{"compound": "hexagonal Zr3Mo3P2N", "space_group": "P-62m, no. 189", "method": "r2SCAN", "calculated bandgap [eV]": 0.00}
{"compound": "monoclinic ZnZrNb2O8", "space_group": "P2, no. 3", "method": "HSE06", "calculated bandgap [eV]": 4.86}
{"compound": "Ba2CaO3", "space_group": "P-3m1", "method": "r2SCAN", "calculated bandgap [eV]": 2.71}
{"compound": "CoGa4", "space_group": "R-3m", "method": "r2SCAN", "calculated bandgap [eV]": 0.00}